Relaxed structures from a DFT study of one impact of a neutral 25 eV He atom on bare W(100); incident along the normal, on a line that passes 1.45 Å from W at the top and 1.35 Å from W 1.5 Å below the top

They can include metastable forms, forms that only their symmetry keeps from distorting, and reference structures, such as a clean host or a free molecule. Many lattices were held, and may come from another functional. Learned potentials proposed many of the starting structures, and made any amorphous part.

A slab after an impact (1 He and 64 W atoms), relaxed in r2SCAN with the first 8 atoms held:
65
Lattice="0 8.9415 0 -8.9415 -4.4708 0 0 0 25.1" pbc="T T F"
W -4.471 -2.235 2
W -6.706 0 2
W -2.235 0 2
W -4.471 2.235 2
W 0 2.235 2
W -6.706 4.471 2
W -2.235 4.471 2
W 0 6.706 2
W -6.705 -2.236 3.385
W -4.468 0 3.386
W -6.707 2.233 3.39
W -2.234 2.235 3.389
W -4.47 4.469 3.387
W -0.003 4.47 3.386
W -2.232 6.706 3.388
W -0.001 8.938 3.386
W -6.706 0.001 5.02
W -2.231 -0.001 5.035
W -4.472 2.238 5.038
W 0.001 2.235 5.033
W -6.71 4.467 5.033
W -2.238 4.469 5.037
W -4.467 6.705 5.035
W -0.002 6.708 5.038
W -6.704 -2.238 6.564
W -4.458 0 6.57
W -0.002 0.001 6.584
W -6.706 2.247 6.581
W -2.235 2.235 6.585
W -4.47 4.47 6.583
W -0.01 4.469 6.57
W -2.234 6.705 6.589
W -6.702 -0.036 8.061
W -2.238 -0.001 8.192
W -8.939 2.235 8.195
W -4.471 2.235 8.195
W -0.006 2.233 8.193
W -6.707 4.507 8.182
W -2.241 4.47 8.19
W -4.464 6.706 8.201
W -6.704 -2.194 9.772
W -4.444 -0.025 9.77
W -0.007 0.001 9.752
He -6.845 0.595 9.846
W -2.249 2.251 9.756
W -6.694 2.418 9.779
W -0.065 4.434 9.767
W -4.464 4.474 9.76
W -2.237 6.724 9.766
W -2.232 0.029 11.348
W -8.933 -2.27 11.377
W -8.922 2.19 11.378
W -4.47 2.19 11.398
W -6.699 4.542 11.39
W -2.251 4.496 11.356
W -4.467 6.665 11.409
W -6.681 -0.011 11.684
W -6.779 -2.094 12.916
W -4.348 -0.282 12.901
W -6.736 2.546 12.869
W -2.241 2.485 12.874
W -4.43 4.201 12.866
W -0.119 4.171 12.911
W -2.151 6.958 12.865
W -0.043 8.7 12.853
